With r²SCAN, we obtain for the (1 0 0) facet of intermetallic Ho2Cu2In (P4/mbm, tetragonal) (outermost layer Ho, subsurface Cu) a tensile surface stress averaged over directions of 0.8 N/m. With r²SCAN, we obtain for the (1 0 2) facet of LaSiP3 (P21/c, monoclinic) (outermost layer La, subsurface P) a tensile surface stress averaged over directions of 1.4 N/m. Calculations on the (001) surface of LiPd2Tl (I4/mmm) (ending in half a plane of LiTl over 2 Pd) with r²SCAN yield a tensile surface stress averaged over directions of 0.9 N/m. Calculations on the (1 1 2) facet of praseodymium gold antimonide (PrAuSb2) (P4/nmm, tetragonal) (outermost layer Sb, subsurface Pr2Au2Sb2) with r²SCAN+rVV10 yield a tensile surface stress averaged over directions of 1.4 N/m. Calculations on the (1 0 1) facet of CaBe2Ge2-type SrPd2Sb2 (outermost layer a half layer of Sr, subsurface a half layer of Sr and PdSb) with r²SCAN yield a tensile surface stress averaged over directions of 0.9 N/m. With r²SCAN, we obtain for the (1 0 0) facet of zirconium phosphide (Zr3P) (P42/n, tetragonal) (outermost layer Zr, subsurface P) a tensile surface stress averaged over directions of 1.7 N/m. With r²SCAN, we obtain for the (0 0 1) facet of YbHCl (P4/nmm, tetragonal) (outermost layer Cl, subsurface Yb) a tensile surface stress averaged over directions of 1.3 N/m. Calculations on the (001) surface of NbPS (Immm) (ending in S over Nb) with r²SCAN yield a tensile surface stress averaged over directions of 1.9 N/m.